Simulation summary

Compound	Symmetry	System	lab value	Functional	Remark	Result
InAl3N3As	Pm, #6	at 16 GPa	-	PET-OMAD-S (machine-learned potential)	-	mean atomic volume 12.7 Å³/atom
Rb2KTlI4	P2/m, #10	-	-	DFT-LDA	-	formation energy -1.52 eV/atom
Co2FePd5	I4/mmm, #139	-	-	HSEsol	-	calculated bandgap energy 0.00 eV
Ca2Co3Zn	R-3m, #166	-	-	MACE-MPA-0 (machine-learned potential)	-	lowest optical phonon frequency at Γ (imaginary shown as negative) 57.10 cm^-1
GdCuO2	P63/mmc	-	-	DFT (PBEsol)	-	K0 123 GPa
Sc2YAl2N5	R3m, #160	-	-	r2SCAN meta-GGA	-	average electron effective mass 0.33 mₑ
Al2GaB6	R-3m, #166	-	-	WC	-	electronic DOS in a window of about ±0.2 eV centered on the Fermi energy 0.129 states/eV per atom
Y2HfIn3	P4/mmm, #123	on the lattice of Sc2HfIn3	-	r2SCAN meta-GGA	-	mean nearest-neighbour (NN) spacing 3.098 Å; mean Y-site bond distance (CN = 12) 3.169 Å
Cd3Zn2Se3STe	Cm, #8	-1% uniaxial strain along [010]	-	Stillinger-Weber (force field)	without LO-TO splitting	highest phonon wavenumber at q = 0 (without LO–TO splitting) 405 cm^-1
Ti5VNiPd	Pmm2, #25	+4.5% biaxial strain in the (100) plane, other dimensions held	-	r2SCAN meta-GGA	without LO-TO splitting	highest phonon wavenumber at q = 0 (without LO–TO splitting) 298 cm^-1
TaCu3	Pm-3m, #221	-	-	HSE12	-	mean atomic volume 13.9 Å³/atom
ZnO	I4/m, #87	-	ZnO (wurtzite, P63mc): band gap = 3.2 eV	B3LYP	-	calculated smallest valence-to-conduction band gap at the same k-point 3.020 eV
NbGe2	Fddd, #70	-	-	PET-OMat-S (machine-learned potential)	-	lowest optical phonon frequency at Γ (imaginary shown as negative) 102.8 cm^-1
MnGa2S2Se2	P1	-	-	r2SCAN meta-GGA	-	average electron effective mass 0.74 mₑ
Co4Al3Ge	P4/mmm, #123	-	-	PBEsol+SOC	-	net magnetization 0.16 μ_B/atom
BiTeF	P63mc	-	-	r²SCAN+D3(BJ)-ATM	-	formation energy -1.21 eV/atom
Ga3Al5As4Bi4	R3m, #160	-	-	PET-OMAD-S (machine-learned potential)	-	Hill-averaged shear modulus GH 24.02 GPa; aggregate Young's modulus Y (VRH) 62.13 GPa; C11 83.05 GPa; C12 32.74 GPa; C13 31.12 GPa; C33 95.63 GPa
Ag3PSe4	P-43m, #215	-	-	AM05	-	calculated bandgap energy 0.00 eV
zincblende AlSb	-	-3.6% biaxial strain in the (001) plane	unstrained AlSb (F-43m): thermal conductivity = 0.56 W/(cm K)	r2SCAN meta-GGA	doubtful: two programs disagree under PBEsol	lattice thermal conductivity in the c direction at 300 K 58.21 W/mK
K2Na2ZrS3Se	Cm, #8	-	-	DFT (PBEsol)	-	Debye temperature from elastic wave velocities 153.7 K
ordered MnIn0.5Al0.5	P4/mmm, #123	on the lattice of Mn2InGa	-	r2SCAN meta-GGA	doubtful; without LO-TO splitting	highest phonon wavenumber at q = 0 (without LO–TO splitting) 270 cm^-1
Ta5NbN6	I4/mmm, #139	-	-	r²SCAN+SOC	doubtful: the cell and its end members may not have kept one structure	mixing energy relative to NbN and TaN in the Pm-3m structure -1.669 meV per atom
Ca2FeN2	C2/m	-	-	HSE06 hybrid DFT	not the ground state; doubtful	mean atomic volume 15.7 Å³/atom
Nb2S	P4/nmm, #129	+3% uniaxial strain along [110], other dimensions held	-	r²SCAN+D3(BJ)	without LO-TO splitting	highest phonon wavenumber at q = 0 (without LO–TO splitting) 319 cm^-1